{"formula": "orthorhombic Bi2SiO5(310) slab", "sg": "Cmc21, #36", "xc": "r²SCAN", "surface energy [J/m²]": 0.7}
{"formula": "La1 Nb7 O12(010) slab", "sg": "P21/c, #14", "xc": "r2SCAN+rVV10", "surface energy [J/m²]": 1.6}
{"formula": "Dy2GeBr2", "sg": "P-3m1", "case": "(0001) surface", "xc": "r2SCAN+rVV10", "surface energy [J/m²]": 0.1}
{"formula": "CsCl-type ScPt(221) slab", "xc": "GGA-PBEsol", "surface energy [J/m²]": 1.5}
{"formula": "KNd(CO3)2", "sg": "Pmn21", "case": "(101) surface", "xc": "r²SCAN", "surface energy [J/m²]": 0.5}
{"formula": "Ba1 Ge2 Zn2(112) slab", "sg": "I4/mmm, #139", "xc": "r²SCAN", "surface energy [J/m²]": 0.7}
{"formula": "TiV2O4", "sg": "Fd-3m", "case": "(331) surface", "xc": "r2SCAN+rVV10", "surface energy [J/m²]": 2.0}
{"formula": "double perovskite Ba2NiWO6(111) slab", "xc": "r²SCAN", "remark": "may be polar", "surface energy [J/m²]": 1.5}
{"formula": "Ca2 In2 La2 N1(116) slab", "sg": "I4/mmm, #139", "xc": "r²SCAN", "surface energy [J/m²]": 0.5}
{"formula": "YAlC", "sg": "Cmcm", "case": "(001) surface", "xc": "r2SCAN+rVV10", "surface energy [J/m²]": 1.4}
{"formula": "Au3 Ba1 Mg5(130) slab", "sg": "Cmcm, #63", "xc": "r²SCAN", "surface energy [J/m²]": 0.8}
{"formula": "Be1 Mg1 O4 Zn2(010) slab", "sg": "Pmn21, #31", "xc": "r²SCAN", "surface energy [J/m²]": 1.2}
{"formula": "Bi1 Ga2 Sb1(110) slab", "sg": "I-42d, #122", "xc": "GGA-PBEsol", "surface energy [J/m²]": 0.5}
{"formula": "CaPd2O4", "sg": "I41/a", "case": "(211) surface", "xc": "r²SCAN", "surface energy [J/m²]": 1.1}
{"formula": "TaW7", "sg": "P4/mmm", "case": "(312) surface", "xc": "r2SCAN+rVV10", "surface energy [J/m²]": 4.1}
{"formula": "In2 S9 Sb4(01-11) slab", "sg": "P-3c1, #165", "xc": "r2SCAN+rVV10", "surface energy [J/m²]": 0.3}
{"formula": "Ge4 Se1 Th5(010) slab", "sg": "Immm, #71", "xc": "r²SCAN", "surface energy [J/m²]": 0.9}
{"formula": "Cu3 Sb1 Te4(112) slab", "sg": "I-42m, #121", "xc": "r2SCAN+rVV10", "surface energy [J/m²]": 0.4}
{"formula": "Al2 Mg3 Se6(10-10) slab", "sg": "R3, #146", "xc": "r2SCAN+rVV10", "surface energy [J/m²]": 0.6}
{"formula": "Ba1 Sb2 Zn2(011) slab", "sg": "Pnma, #62", "xc": "r²SCAN", "surface energy [J/m²]": 0.5}
{"formula": "K2 Pd1 S2(011) slab", "sg": "Immm, #71", "xc": "r2SCAN+rVV10", "surface energy [J/m²]": 0.4}
{"formula": "Th2Au3Al4Si2", "sg": "Cmmm", "case": "(041) surface", "xc": "r²SCAN", "surface energy [J/m²]": 1.6}
{"formula": "Ge1 Si1 Te3(0001) slab", "sg": "P-31m, #162", "xc": "r2SCAN+rVV10", "surface energy [J/m²]": 0.2}
{"formula": "Al1 Re1 Sc1(031) slab", "sg": "Imma, #74", "xc": "r²SCAN", "surface energy [J/m²]": 2.0}
{"formula": "C1 Fe8(001) slab", "sg": "I4/mmm, #139", "xc": "r²SCAN", "surface energy [J/m²]": 2.4}
{"formula": "xenotime HoPO4(100) slab", "xc": "r2SCAN+rVV10", "surface energy [J/m²]": 1.0}
{"formula": "Cr1 Er1 O6 Te1(0001) slab", "sg": "P-31c, #163", "xc": "r2SCAN+U", "surface energy [J/m²]": 1.5}
{"formula": "chalcopyrite BeSiAs2(100) slab", "xc": "r2SCAN+rVV10", "surface energy [J/m²]": 1.3}
{"formula": "Ba4GaO", "sg": "P21/m", "case": "(010) surface", "xc": "r²SCAN", "surface energy [J/m²]": 0.3}
{"formula": "orthorhombic WF6(120) slab", "xc": "r2SCAN+rVV10", "surface energy [J/m²]": 0.1}
{"formula": "Fe2 Ni1(021) slab", "sg": "Cmcm, #63", "xc": "r²SCAN", "surface energy [J/m²]": 2.6}
{"formula": "spinel ZnMn2O4(001) slab", "xc": "r²SCAN", "surface energy [J/m²]": 0.8}